rhombohedral Zr2InC (R-3m) by DFT-PBEsol => density of states within about 0.4 eV of the Fermi level 0.365 states/eV per atom
Y8As4PSe3 (R-3m), neutral Y vacancy (next to 3 As, 1 P and 2 Se), 32-atom cell by DFT (LDA) => density of states within about 0.4 eV of the Fermi level 0.199 states/eV per atom
hexagonal LaRh6Sn4 (P-6m2), Pt_Rh (12-fold site), on 1 of 18 sublattice sites by DFT-HSE06 => density of states within about 0.4 eV of the Fermi level 0.324 states/eV per atom
tetragonal Ca2Pd4PAs3 (P-4m2), Ca_i×, simulation box of 40 atoms by DFT-PBEsol => density of states within about 0.4 eV of the Fermi level 0.365 states/eV per atom
cubic MoCo4Pt (F-43m) by DFT-PBEsol => density of states within about 0.4 eV of the Fermi level 1.478 states/eV per atom, spin polarisation near the Fermi level -43.90 %, largest spin moment on one atom 0.752 μB
full-Heusler TiMn2Al, Sn_Al, on 1 of 8 sublattice sites by DFT-PBEsol => density of states within about 0.4 eV of the Fermi level 0.728 states/eV per atom, spin polarisation near the Fermi level -77.18 %, net spin moment of the cell 22.73 μB, largest spin moment on one atom 1.733 μB
Sc3ZnAl3Ge2 (P31m) by DFT-r2SCAN => density of states within about 0.4 eV of the Fermi level 0.429 states/eV per atom
tetragonal YRu2GeP (I4mm), V_Ru×, simulation box of 25 atoms by rev-vdW-DF2 => density of states within about 0.4 eV of the Fermi level 0.454 states/eV per atom
tetragonal La2ZrRh4Sb3 (P-4m2), V_Sb× (4-fold site), simulation box of 30 atoms by DFT (LDA) => density of states within about 0.4 eV of the Fermi level 0.753 states/eV per atom
Zr2BiAs (P63/mmc), Sb substituting for Bi, 1 in 8 by r2SCAN+SOC => density of states within about 0.4 eV of the Fermi level 0.332 states/eV per atom
rhombohedral MoB2, Fe_Mo, on 1 of 8 sublattice sites by DFT-PBEsol => density of states within about 0.4 eV of the Fermi level 0.348 states/eV per atom
monoclinic BaSbAs2 (C2/m) by WC => density of states within about 0.4 eV of the Fermi level 0.177 states/eV per atom
orthorhombic Hf5Ga6 (Cmmm), V_Hf× (site 2 of 3), simulation box of 44 atoms by DFT (LDA) => density of states within about 0.4 eV of the Fermi level 0.520 states/eV per atom
Ge2Te3, Al substituting for Ge (4-fold site) in a sheet, 6.25% Al by DFT-PBEsol => density of states within about 0.4 eV of the Fermi level 0.444 states/eV per atom
monoclinic TaNbAs2Se2 (C2/c) by TM => density of states within about 0.4 eV of the Fermi level 0.583 states/eV per atom
La2Ag2Al3 (C2/m), Zn substituting for Al (5-fold site), 1 in 12 by DFT-HSE06 => density of states within about 0.4 eV of the Fermi level 0.523 states/eV per atom
C11b MoGe2, Au_Mo, on 1 of 16 sublattice sites by DFT-r2SCAN => density of states within about 0.4 eV of the Fermi level 0.210 states/eV per atom
hexagonal LaPtAs (P63/mmc), Ge_As, on 1 of 12 sublattice sites by vdW-DF-cx => density of states within about 0.4 eV of the Fermi level 0.315 states/eV per atom
tetragonal MnPd14Ga (P4/mmm), Mn_Pd× (site 3 of 5), simulation box of 32 atoms by DFT-HSE06 => density of states within about 0.4 eV of the Fermi level 0.521 states/eV per atom, spin polarisation near the Fermi level -39.05 %, net spin moment of the cell 19.32 μB, largest spin moment on one atom 4.475 μB
orthorhombic AgSn5 (Fmmm), Cd_Ag, on 1 of 4 sublattice sites by DFT-HSE06 => density of states within about 0.4 eV of the Fermi level 0.406 states/eV per atom
orthorhombic Sc8Ru6CoRh (Cmmm) by DFT-r2SCAN => density of states within about 0.4 eV of the Fermi level 0.682 states/eV per atom, energy of mixing from Sc4Ru3Co and Sc4Ru3Rh in the I4/mmm structure 0.317 meV/atom
W2Si (I4/mcm), Ga substituting for Si, 1 in 8 by rSCAN => density of states within about 0.4 eV of the Fermi level 0.559 states/eV per atom
tetragonal Sr2Cu4GaSn3 (P-4m2) by DFT-HSE06 => density of states within about 0.4 eV of the Fermi level 0.363 states/eV per atom
gray antimony (Sb), Au_Sb, on 1 of 32 sublattice sites by DFT-r2SCAN => density of states within about 0.4 eV of the Fermi level 0.270 states/eV per atom
orthorhombic Ir5Al (Cmmm), Pt_Ir (site 1 of 3), on 1 of 30 sublattice sites by DFT-r2SCAN => density of states within about 0.4 eV of the Fermi level 0.815 states/eV per atom
trigonal Au7In3 (P-3c1), Pd_Au (next to 7 Au and 3 In), on 1 of 42 sublattice sites by DFT (LDA) => density of states within about 0.4 eV of the Fermi level 0.251 states/eV per atom
cubic MnNi3S4 (P-43m), Ag_Mn, on 1 of 4 sublattice sites by DFT-r2SCAN (remark: doubtful) => density of states within about 0.4 eV of the Fermi level 0.747 states/eV per atom, spin polarisation near the Fermi level 25.57 %, net spin moment of the cell 0.838 μB, largest spin moment on one atom 1.963 μB
MgScNiCu (F-43m), Zr substituting for Sc, 1 in 8 by DFT (LDA) => density of states within about 0.4 eV of the Fermi level 0.669 states/eV per atom
trigonal Mo3VS5Se3 (P3m1) by HSE06+D3(BJ) => density of states within about 0.4 eV of the Fermi level 0.045 states/eV per atom, spin polarisation near the Fermi level 9.41 %, largest spin moment on one atom 1.125 μB
La2Cu4Ge3As (P4mm) by DFT-PBEsol => density of states within about 0.4 eV of the Fermi level 0.250 states/eV per atom
hexagonal TaCoAl (P-62m) by DFT (LDA) => density of states within about 0.4 eV of the Fermi level 0.646 states/eV per atom
monoclinic Y3PtNi8 (Cm), V_Y× (next to 12 Ni, 1 Pt and 3 Y), simulation box of 36 atoms by DFT-PBEsol (remark: doubtful: it relaxed to a cell whose proportions differ from the given one's by over 8%) => density of states within about 0.4 eV of the Fermi level 1.137 states/eV per atom